Simulation summary

formula; symmetry; case; measured; method; remark; result
LaSrPSe; R3m, no. 160; +1.6% biaxial strain parallel to (0001); -; GGA-PBEsol; -; lowest optical phonon at the zone centre (negative if imaginary) 95.33 cm⁻¹
In4AuNiCa2; Amm2, no. 38; -; -; DFT-LDA; -; density of states within about 0.2 eV of the Fermi level 0.408 states/eV per atom
germanium disulfide; I-42d, no. 122; -1.2% biaxial strain parallel to (110); -; r²SCAN; -; lowest optical phonon at the zone centre (negative if imaginary) 101.0 cm⁻¹
Zr2ScKO6; Imm2, no. 44; -; -; SevenNet-0 (machine-learned potential); -; volume 13.4 Å³ per atom
Sb3Ga2N4As; R3m; -; -; r²SCAN; -; "density 5.503 g/cm³; mean distance to the nearest neighbour 2.089 Å; lattice constant a 3.279 Å; lattice constant c 61.81 Å; mean distance from the Sb site to its first shell of neighbours 2.373 Å"
ZrAg3NaS4; P-43m, no. 215; -; -; HSE; -; mean electron mass 0.37 electron masses
cesium tetrachlorozincate; I4/mmm, no. 139; -; Cs2ZnCl4 (Pnma): formation enthalpy -1340.5 kJ/mol (298.2 K, solution calorimetry); PET-OMat-S (machine-learned potential); -; energy of formation -1.78 eV per atom
AlCd3ScO6; R3m, no. 160; pressure: 16 GPa; -; GW (G0W0 from PBEsol); -; calculated smallest direct gap 1.868 eV
InScS2; R-3m, no. 166; -; -; DFT-LDA; -; "elastic constant C33 122.3 GPa; elastic constant C44 33.63 GPa; Poisson's ratio (Hill average) 0.258; longitudinal speed of sound in a polycrystal 4.928 km/s; transverse speed of sound in a polycrystal 2.814 km/s; elastic Debye temperature 337.0 K"
ordered In0.75Ga0.25Sb; P-43m, no. 215; -; -; HSE; doubtful: the gap is so narrow that the bands may be inverted; mean electron mass 0.02 electron masses
ordered ZnS0.25Se0.5Te0.25; Pmm2, no. 25; -; -; PET-OMAD-S (machine-learned potential); -; energy of formation -0.62 eV per atom
Mg3Ba3AsP2H3; R3, no. 146; -; -; r²SCAN; without LO-TO splitting; top optical phonon 994 cm⁻¹